{"compound": "C10H8Br2Cl2N2Pt", "space_group": "P-1", "method": "r²SCAN", "remark": "doubtful: it includes the strain energy of another functional's geometry", "formation energy from the elements [eV atom⁻¹]": -0.1}
{"compound": "ReMo3S8", "space_group": "Imm2, orthorhombic", "method": "r2SCAN-L", "remark": "doubtful: it includes the strain energy of another functional's geometry", "formation energy from the elements [eV atom⁻¹]": -0.8}
{"compound": "Ti4AlC2N3", "space_group": "R3m, rhombohedral", "method": "RPA@r2SCAN", "formation energy from the elements [eV atom⁻¹]": -1.3}
{"compound": "MgMn2Pt9", "space_group": "P4/mmm", "method": "SOGGA", "remark": "doubtful: it includes the strain energy of another functional's geometry", "formation energy from the elements [eV atom⁻¹]": -0.4}
{"compound": "Ag2ZnIn2S5", "space_group": "Cm, monoclinic", "method": "PBEsol", "formation energy from the elements [eV atom⁻¹]": -0.5}
{"compound": "K2CrSiO5", "space_group": "Pmmn, orthorhombic", "method": "PBE+U", "formation energy from the elements [eV atom⁻¹]": -2.4}
{"compound": "HgIn4Sb4S", "space_group": "R3m, rhombohedral", "method": "r²SCAN", "formation energy from the elements [eV atom⁻¹]": -0.2}
{"compound": "TiW2Al5", "space_group": "P4/mmm, tetragonal", "method": "optB88-vdW", "remark": "doubtful: it includes the strain energy of another functional's geometry", "formation energy from the elements [eV atom⁻¹]": -0.2}
{"compound": "BeHgSiSe4", "space_group": "I-4", "method": "PBEsol+D3(BJ)", "formation energy from the elements [eV atom⁻¹]": -0.4}
{"compound": "In2NbBr6", "space_group": "C2/m, monoclinic", "method": "r²SCAN", "formation energy from the elements [eV atom⁻¹]": -1.0}
{"compound": "Zr4Ni4LiAg", "space_group": "P4/mbm, tetragonal", "method": "SOGGA", "formation energy from the elements [eV atom⁻¹]": -0.3}
{"compound": "Al6N3PAs2", "space_group": "P3m1, trigonal", "method": "PBEsol", "formation energy from the elements [eV atom⁻¹]": -0.6}
{"compound": "In4GaB2P7", "space_group": "Imm2", "method": "PBEsol", "formation energy from the elements [eV atom⁻¹]": -0.1}
{"compound": "TaMoAsSb", "space_group": "Imm2, orthorhombic", "method": "PET-OMAD-S (machine-learned potential)", "formation energy from the elements [eV atom⁻¹]": -0.1}
{"compound": "KGaOS", "space_group": "Pmm2, orthorhombic", "method": "LDA", "formation energy from the elements [eV atom⁻¹]": -1.4}
{"compound": "LiCdI3", "space_group": "C2/m, monoclinic", "method": "r2SCAN+rVV10", "remark": "doubtful: it includes the strain energy of another functional's geometry", "formation energy from the elements [eV atom⁻¹]": -1.2}
{"compound": "Zn3ScInSe6", "space_group": "R3, rhombohedral", "method": "PBEsol", "formation energy from the elements [eV atom⁻¹]": -0.8}
{"compound": "RuAg2Cu3", "space_group": "P3m1", "method": "vdW-DF-C09", "remark": "doubtful: it includes the strain energy of another functional's geometry", "formation energy from the elements [eV atom⁻¹]": 0.3}
{"compound": "Hf3Pt2S7Se3", "space_group": "P3m1", "method": "PET-MAD-S 1.6+D3(BJ) (machine-learned potential)", "formation energy from the elements [eV atom⁻¹]": -1.3}
{"compound": "MgAgScSe3", "space_group": "Cm", "method": "PET-OMat-S+D3(BJ) (machine-learned potential)", "formation energy from the elements [eV atom⁻¹]": -1.0}
{"compound": "Sn4GaS8", "space_group": "F-43m, cubic", "method": "MS0", "formation energy from the elements [eV atom⁻¹]": -0.3}
{"compound": "Ga2AlPSe3", "space_group": "Cm, monoclinic", "method": "TM", "formation energy from the elements [eV atom⁻¹]": -0.6}
{"compound": "BaCa3Se4", "space_group": "Cmmm, orthorhombic", "method": "PBEsol", "formation energy from the elements [eV atom⁻¹]": -2.0}
{"compound": "CdSbO2Cl", "space_group": "C2/m, monoclinic", "method": "HSE06", "formation energy from the elements [eV atom⁻¹]": -1.1}